{"compound": "Ru–O bond scission in RuO(Me-amd)* to form Ru(Me-amd)* and O* on Ru(10-11)", "system": "Me-amd: N,N'-dimethylacetamidinate", "method": "harmonic transition-state theory on optB88-vdW//rev-vdW-DF2", "remark": "the same calculation in rev-vdW-DF2 missed its lab check on barriers", "log₁₀ of the forward rate constant kf (s⁻¹) at 200 °C": 9.6, "log₁₀ of the forward rate constant kf (s⁻¹) at 300 °C": 10.2, "log₁₀ of the forward rate constant kf (s⁻¹) at 400 °C": 10.6, "log10 of the reverse rate coefficient in s⁻¹ per surface site at 300 °C, for unit coverages of the reacting species": 9.9}
{"compound": "cyclo[C(CH2CH3)(O)CHCHCHCHCH](ads) + O(ads) → cyclo[C(CH2CH3)(O)CCHCHCHCH](ads) + OH(ads) on Mo(321)", "method": "harmonic transition-state theory on optB88-vdW//rev-vdW-DF2", "remark": "the same calculation in rev-vdW-DF2 missed its lab check on barriers", "log10(kf/s⁻¹) at 200 °C, per site at unit coverages": -2.7, "log10(kf/s⁻¹) at 300 °C, per site at unit coverages": 0.0, "log10(kf/s⁻¹) at 400 °C, per site at unit coverages": 2.0, "log10 of the reverse rate coefficient in s⁻¹ per surface site at 300 °C, for unit coverages of the reacting species": 4.7}